First-principles data

| crystal | space group | method | shear modulus [GPa] | Young's modulus [GPa] |
|---|---|---|---|---|
| monoclinic In₂SnSe₄ | C2/m | r²SCAN+rVV10 | 21 | 55 |
| tetragonal Ti₄WIr₃ | I4/mmm | r2SCAN meta-GGA | 84 | 225 |
| triclinic WO3 | P-1 | r2SCAN meta-GGA | 43 | 97 |
| monoclinic Ge(SeO₃)₂ | P2₁/c | r²SCAN+D4 | 30 | 73 |
| hexagonal SrPd₆Ga₄ | P-6m2 | r²SCAN+rVV10 | 49 | 131 |
| monoclinic Rb₃BAs₂ | C2/c | r2SCAN meta-GGA | 8 | 20 |
| monoclinic Ag₃AuCd | P2₁/m | r2SCAN meta-GGA | 28 | 78 |
| orthorhombic Fe₃Ir₅ | Cmmm | r2SCAN meta-GGA | 140 | 359 |
| Ca5InAl5 | P-6m2 | r2SCAN meta-GGA | 26 | 65 |
| CaPtCu | Imma | r²SCAN+rVV10 | 51 | 133 |
| tetragonal Cs₂Hg₆S₇ | P4₂nm | r²SCAN+rVV10 | 14 | 37 |
| Ba2AlCr2F11 | P32 | r²SCAN+U | 23 | 60 |
| Zr2Ti3Si4 | P21/c | r2SCAN meta-GGA | 109 | 263 |
| tetragonal Ga₂GeSe | I-42d | r²SCAN+rVV10 | 36 | 90 |
| orthorhombic Ti₅V | Amm2 | r2SCAN meta-GGA | 38 | 101 |
| orthorhombic Ag₂₀Au₁₅Sn | Pmm2 | r2SCAN meta-GGA | 27 | 76 |
| orthorhombic SrCuSn₂ | Cmcm | r2SCAN meta-GGA | 30 | 75 |
| monoclinic Fe₆BP | C2 | r2SCAN meta-GGA | 77 | 204 |
| tetragonal Ag₂Au₃ | P4/m | r2SCAN meta-GGA | 27 | 76 |
| tetragonal La₃MgAl₂ | P4/mmm | r2SCAN meta-GGA | 24 | 61 |
| triclinic MnAl₇Ru₈O₃₂ | P-1 | r2SCAN meta-GGA | 117 | 301 |
| trigonal YRu₂O₆ | P-31m | r2SCAN meta-GGA | 66 | 175 |
| monoclinic Ca₆Pt₅ | C2/m | r2SCAN meta-GGA | 24 | 62 |
| orthorhombic RbCd₂Cl₅ | Cmcm | r²SCAN+rVV10 | 12 | 31 |